compound  space group  theory  result
CaMg2Au2 intermetallic  I4/mmm  r2SCAN  electric field gradient V_zz at Au -19.9 ×10²¹ V/m²
BaCa2LaIr intermetallic  P4/mmm  r2SCAN  electric field gradient V_zz at La -9.80 ×10²¹ V/m²; La quadrupolar coupling constant C_Q (absolute value) 48.8 MHz; highest La NQR frequency 10.5 MHz
Ca3Au2Bi3 intermetallic  Cmcm  r2SCAN+rVV10  electric field gradient V_zz at Au 16.7 ×10²¹ V/m²; asymmetry parameter η of the Au EFG tensor 0.35; Au quadrupolar coupling constant C_Q (absolute value) 220 MHz; highest Au NQR frequency 112 MHz
Ti8AuSn2 intermetallic  C2/m  r2SCAN  electric field gradient V_zz at Au -31.8 ×10²¹ V/m²; asymmetry parameter η of the Au EFG tensor 0.49; Au quadrupolar coupling constant C_Q (absolute value) 421 MHz; highest Au NQR frequency 219 MHz
Sr2IrSn6 intermetallic  Amm2  r2SCAN  electric field gradient V_zz at Ir -13.3 ×10²¹ V/m²; asymmetry parameter η of the Ir EFG tensor 0.53; Ir quadrupolar coupling constant C_Q (absolute value) 262 MHz; highest Ir NQR frequency 137 MHz
Sr5In2Ga intermetallic  Pbam  r2SCAN  electric field gradient V_zz at In -12.2 ×10²¹ V/m²; asymmetry parameter η of the In EFG tensor 0.23; In quadrupolar coupling constant C_Q (absolute value) 228 MHz; highest In NQR frequency 37.9 MHz; electric field gradient V_zz at Ga -5.67 ×10²¹ V/m²; asymmetry parameter η of the Ga EFG tensor 0.76
defect chalcopyrite HgIn2Se4  -  r2SCAN+rVV10  electric field gradient V_zz at Hg -0.78 ×10²¹ V/m²; asymmetry parameter η of the Hg EFG tensor 0.00; Hg quadrupolar coupling constant C_Q (absolute value) 7.26 MHz; highest Hg NQR frequency 3.63 MHz
calcium platinum silicide (CaPt2Si2)  I4/mmm  r2SCAN  electric field gradient V_zz at Si 0.31 ×10²¹ V/m²
InW2O2F6  Cm  r2SCAN+U  electric field gradient V_zz at In -4.37 ×10²¹ V/m²; asymmetry parameter η of the In EFG tensor 0.42; In quadrupolar coupling constant C_Q (absolute value) 81.5 MHz; highest In NQR frequency 13.4 MHz
RuRh5Pt2  I4/mmm  r2SCAN  electric field gradient V_zz at Pt 3.65 ×10²¹ V/m²; asymmetry parameter η of the Pt EFG tensor 0.00
Ba5AgIn2 intermetallic  I4/mcm  r2SCAN  electric field gradient V_zz at Ag -5.80 ×10²¹ V/m²; electric field gradient V_zz at In 5.83 ×10²¹ V/m²; asymmetry parameter η of the In EFG tensor 0.14; In quadrupolar coupling constant C_Q (absolute value) 109 MHz; highest In NQR frequency 18.1 MHz
rubidium thallium mercury bromide (RbTl2HgBr5)  I4/mcm  r2SCAN+rVV10  electric field gradient V_zz at Rb -0.078 ×10²¹ V/m²; Rb quadrupolar coupling constant C_Q (absolute value) 0.252 MHz; highest Rb NQR frequency 0.126 MHz; asymmetry parameter η of the Tl EFG tensor 0.47